{"compound": "amorphous form of InGaZnO4", "system": "In atom (neighbours O at 2.15, 2.16, 2.25, 2.34 and 2.42 Å; H at 1.79 Å; nearest metal Zn at 3.06 Å; 1.79 Å from the defect) at an O vacancy holding one H (charge -1; as H on metal; the missing O was bonded to 1 In, 1 Ga and 1 Zn; nearest metals In at 1.8 Å, Zn at 1.9 Å, Ga at 2.1 Å, In at 2.7 Å and In at 3.5 Å)", "method": "HSE06 on r2SCAN geometries", "remark": "such values missed their lab check, which had only other elements; a learned potential made the glass; it may ionize in a larger cell; metals trap two of the electrons, and in HSE06 such forms are almost never as stable as charge +1", "quadrupole coupling C_Q of ¹¹⁵In [MHz]": -230, "field-gradient asymmetry η": 0.55}
{"compound": "amorphous form of Ga2O3", "system": "O atom (bonded to 4 Ga; 2.65 Å from the defect) at interstitial H (charge -1; as H on metal; nearest metals Ga at 1.6 Å, Ga at 2.0 Å, Ga at 2.7 Å, Ga at 2.8 Å and Ga at 3.2 Å)", "method": "HSE06 on r2SCAN geometries", "remark": "such values missed their lab check; a learned potential made the glass; usually not the lowest form at this charge; the sign means little, as η is near 1", "quadrupole coupling C_Q of ¹⁷O [MHz]": -2.99}
{"compound": "Br-substituted hydroxylated hexagonal La2O3(0001) (rearranged OH termination, 10.0 OH replaced per nm²)", "system": "reaction OH(surface) + HBr(g) → Br(surface) + H2O(g), 1.20 nm² surface cell", "method": "RPBE//r2SCAN+rVV10", "remark": "not checked against measurements; a rebuilt layer, which a real surface needn't reach", "mean reaction energy (from zero up to this coverage) [eV]": -0.84, "mean reaction energy (from 7.5 per nm² up to this coverage) [eV]": -0.49}
{"compound": "gaseous RhClBr", "system": "name: bromochlororhodium", "method": "ωB97X-D3(BJ)", "Hirshfeld charge on the Rh atom [e]": 0.47, "Hirshfeld charge on the Cl atom [e]": -0.25, "Hirshfeld charge on the Br atom [e]": -0.22, "Hirshfeld spin population on the Rh atom": 2.39, "Hirshfeld spin population on the Cl atom": 0.30, "Hirshfeld spin population on the Br atom": 0.31}
{"compound": "amorphous SiO2 with 4.1 OH per nm²", "system": "reaction O-H* + MoCp2H2 → O-MoH(C5H5)2* + H2 (MoCp2H2 = bis(cyclopentadienyl)dihydridomolybdenum) at a full inhibitor layer of bis(dimethylamino)dimethylsilane (bound by SiMe2(NMe2)2 + H* → SiC4H12N* + C2H7N; 2.1 per nm²), 1.45 nm² cell, gas at 10 Pa", "method": "transition-state theory on r2SCAN+rVV10", "remark": "not checked against measurements; a spectator ligand has slipped on or left its metal; an unconfirmed saddle; one patch of a glass that a learned potential made; the separated products may be too high; the slab has a lower form; with estimated vibrations", "log10 of the net rate per site in s⁻¹, ignoring competing reactions (150 °C)": -27.7, "log10 of the net rate per site in s⁻¹, ignoring competing reactions (250 °C)": -22.5, "log10 of the net rate per site in s⁻¹, ignoring competing reactions (350 °C)": -18.9}
{"compound": "a free-standing (001) film of 6 cation layers cut from θ (C2/m) Al2O3", "system": "indexed on a 11.8 × 2.9 × 5.6 Å cell, 2×1 cell, with 2 H2O taken up on each face per 34 Å² cell", "method": "PBEsol on r2SCAN+rVV10 geometries", "remark": "not checked against measurements; sensitive to the arrangement of H", "magnitude of the difference between its faces' vacuum levels [eV]": 0.00}
{"compound": "otherwise H-covered Si(001)-2×1", "system": "reaction SiH2Br2(g) → SiH2Br* + Br* (dissociative adsorption) at the two atoms of one dimer (bare Si and bare Si), 2.36 nm² cell", "method": "HSE06-D3(BJ)//r2SCAN+rVV10", "remark": "not checked against measurements", "adsorption energy before reaction (negative if bound) [eV]": -0.67, "reaction energy (from the separated reactants to the product) [eV]": -2.81}
{"compound": "two-atom system of uncharged Si and Lu in free space", "system": "lowest electronic state found, head-on collision, vs. center-of-mass energy", "method": "scalar-relativistic CCSD(T)", "remark": "not checked against measurements", "distance of closest approach (at 1000 eV) [Å]": 0.556}
{"compound": "gas-phase reaction MoO2HF → MoO2 + HF", "method": "transition-state theory on PBE0-D3(BJ)//ωB97M-V", "remark": "not checked against measurements; the saddle lies below the separated products; the products need a change of spin", "log10 of the high-pressure rate constant in s⁻¹ (200 °C)": -17.3, "log10 of the high-pressure rate constant in s⁻¹ (300 °C)": -11.9, "log10 of the high-pressure rate constant in s⁻¹ (400 °C)": -8.1}
{"compound": "gas-phase reaction MoOF4 + SiCl(OSiH3)3 → MoOClF3 + SiF(OSiH3)3", "system": "second reactant: a molecular model of a chloride; surface modeled: silica", "method": "ωB97X-D3(BJ)", "Mo-Cl distance (new bond in the first product) [Å]": 2.26, "Mo-Cl Mayer bond order (new bond in the first product)": 1.08, "Hirshfeld charge on the Mo in the first product [e]": 1.05, "Si-F distance (new bond in the second product) [Å]": 1.58, "Si-F Mayer bond order (new bond in the second product)": 1.22, "Hirshfeld charge on the Si at the reaction site in the second product [e]": 0.63}
{"compound": "gas-phase dissociative ionization e⁻ + WCp(CO)(NO) → WCp(NO)⁺ + CO + 2 e⁻", "method": "ωB97M-V//ωB97X-D3(BJ)", "remark": "not checked against measurements; far from the other functionals; the double hybrid and the other functionals disagree; a ground state's spin is unsure; spin-contaminated", "thermochemical threshold energy at 0 K [eV]": 8.80}
{"compound": "zinc blende GaP", "space_group": "F-43m, No. 216", "system": "substitutional copper on the gallium site, energetically preferred configuration in each charge state", "method": "DD-r2SCAN", "remark": "not checked against measurements", "isotropic principal value of the elastic dipole (positive if it expands the crystal) (charge -2, Fermi level at the valence band top) [eV]": -2.8}
{"compound": "C interstitial near SiO2 on polar-face 4H-SiC", "system": "0.5 Å into the 4H-SiC from interface 1, the Si face, (0001), of 4H-SiC against SiO2, bonded to 2 C + 1 Si at charge +2, bonded to 1 C + 3 Si at charge -2", "method": "HSE", "remark": "one site in one model; one charge is only metastable; a lower state of another sort isn't counted; its depth differs with its charge; this method missed its lab check; includes rebonding", "vertical level above valence band of 4H-SiC (charge -2 to -1) [eV]": 2.01, "relaxation energy after the vertical transition (charge -2 to -1) [eV]": 1.22, "mass-weighted displacement ΔQ between the charge states (-1/-2) [amu^½ Å]": 4.6}
{"compound": "defect complex of Sn_Ga and H near the interface of amorphous Al2O3 on amorphous InGaZnO4", "system": "d_int = 2.5 Å (in a-InGaZnO4, from interface #1)", "method": "HSE", "remark": "one site in one model; includes a wider rearrangement of the stack; not checked against measurements", "binding energy (positive if bound) relative to interstitial H 4.7 Å into the amorphous InGaZnO4 (Fermi level at the VBM of amorphous InGaZnO4) [eV]": -0.23, "binding energy (positive if bound) relative to interstitial H 4.7 Å into the amorphous InGaZnO4 (Fermi level at mid-gap of amorphous InGaZnO4) [eV]": -0.23, "binding energy (positive if bound) relative to interstitial H 4.7 Å into the amorphous InGaZnO4 (Fermi level at the CBM of amorphous InGaZnO4) [eV]": -0.23}
{"compound": "the gas-phase dissociative electron attachment e⁻ + NMe2 → MeN=CH2 + H⁻", "system": "parent molecule: dimethylaminyl radical", "method": "PBE0-D3(BJ)//ωB97X-D3(BJ)", "remark": "not checked against measurements", "thermochemical threshold energy at 0 K [eV]": 0.98}
{"compound": "amorphous Si3N4 with 4.3 NH2 and 4.3 NH per 100 Å² versus amorphous SiO2 with 4.1 OH per 100 Å²", "system": "initial uptake of MoCl5 with no inhibitor, partial pressure of the precursor: 10 Pa", "method": "transition-state theory on rev-vdW-DF2//r2SCAN+rVV10 (no better than guessing on published processes)", "remark": "this method missed its lab check on sticking probabilities; first steps on ideal surfaces, not a film's selectivity; one patch of a glass that a learned potential made; the limits are for a further step that takes 1 s or no time; the slab has a lower form; this approach missed its lab check on selectivity; uptake on Si3N4 may be too high; uptake on SiO2 may be too low", "lower limit of log10 of the uptake rate on Si3N4 over that on SiO2 (550 °C)": 1.5, "upper limit of log10 of the uptake rate on Si3N4 over that on SiO2 (550 °C)": 2.5}